{"compound": "3C-silicon carbide", "space_group": "F-43m", "system": "La_Si defect", "method": "HSE06", "remark": "a charge may not be stable; a further charge may be stable; not checked against measurements", "highest stable charge [e]": 1}
{"compound": "zinc-blende GeSi", "space_group": "F-43m", "system": "As on Ge's site", "method": "r2SCAN with HSE06 band edges", "remark": "a further charge may be stable; this method missed its lab check", "highest stable charge [e]": 1, "lowest stable charge [e]": 0.00}
{"compound": "zinc telluride", "space_group": "F-43m", "system": "Hf_Zn defect", "method": "HSE06", "highest stable charge [e]": 2, "lowest stable charge [e]": -1}
{"compound": "2H-molybdenum disulphide", "space_group": "P63/mmc", "system": "Au_i defect", "method": "HSE06", "remark": "a lower state may be missing; a further charge may be stable; this method missed its lab check", "highest stable charge [e]": 1, "lowest stable charge [e]": -1}
{"compound": "zinc-blende boron nitride", "system": "Si_N defect", "method": "r2SCAN with HSE06 band edges", "remark": "a further charge may be stable; this method missed its lab check", "highest stable charge [e]": 1, "lowest stable charge [e]": -1}
{"compound": "monoclinic arsenic selenide", "system": "Sb_Se defect, site 4e (2 × As, mean bond length 2.45 Å)", "method": "DD-RSH-CAM", "remark": "a charge may not be stable; a further charge may be stable; this method missed its lab check", "highest stable charge [e]": 3}
{"compound": "yttrium aluminum garnet (Y3Al5O12)", "system": "Ge_Y defect", "method": "DD-RSH-CAM", "remark": "a further charge may be stable; this method missed its lab check", "highest stable charge [e]": 1, "lowest stable charge [e]": -1}
{"compound": "anatase TiO2", "space_group": "I41/amd", "system": "W on Ti's site", "method": "HSE06", "remark": "a further charge may be stable", "highest stable charge [e]": 2, "lowest stable charge [e]": 0.00}
{"compound": "vanadium substituting for Mo next to a vacancy of Te in an isolated, free-standing 2H-MoTe2 monolayer", "method": "HSE06", "remark": "a charge is only barely stable", "highest stable charge [e]": 1, "lowest stable charge [e]": -2}
{"compound": "C", "space_group": "Fd-3m", "system": "Au on C's site", "method": "HSE06", "highest stable charge [e]": 2, "lowest stable charge [e]": -2}
{"compound": "zinc-blende GaP", "space_group": "F-43m", "system": "Si on P's site", "method": "HSE06", "remark": "a further charge may be stable; not checked against measurements", "highest stable charge [e]": 0.00, "lowest stable charge [e]": -1}
{"compound": "GaAl7N8", "space_group": "Cm", "system": "H_i defect, atomically ordered alloy", "method": "HSE06", "remark": "a lower state may be missing", "highest stable charge [e]": 1, "lowest stable charge [e]": -1}
{"compound": "2H-molybdenum diselenide", "system": "Ge_Mo defect", "method": "HSE06", "highest stable charge [e]": 0.00, "lowest stable charge [e]": -2}
{"compound": "cubic perovskite STO", "system": "B_i defect", "method": "r2SCAN with HSE06 band edges", "remark": "a lower state may be missing", "highest stable charge [e]": 3, "lowest stable charge [e]": 0.00}
{"compound": "CuAu-ordered GaAlAs2", "space_group": "P-4m2", "system": "F_As defect, atomically ordered alloy", "method": "HSE06", "highest stable charge [e]": 2, "lowest stable charge [e]": -2}
{"compound": "α-stannous oxide", "system": "Au_Sn defect", "method": "HSE06", "remark": "this method missed its lab check", "highest stable charge [e]": 0.00, "lowest stable charge [e]": -1}